formula & symmetry & system & theory & remark & result \\
\hline
MgAg6Bi & No. 187 & neutral bismuth-on-silver antisite (BiAg) (site 2 of 2), 24-atom supercell, elemental reference states & r²SCAN & doubtful & E_form 0.55 eV \\
Ti3RhCo5Ir3 & P2/m & - & GGA-PBEsol & doubtful: two programs disagree under PBEsol & mean atomic volume 12.4 Å3/atom \\
PtAg2Cu3(110) surface & No. 47 & 8.8 Å slab & r²SCAN & - & density of states within about 0.2 eV of the Fermi energy 0.347 states/eV per atom \\
Ti2CuNiAl10 & No. 6 & - & EAM (force field) & - & mean atomic volume 16.1 Å3/atom \\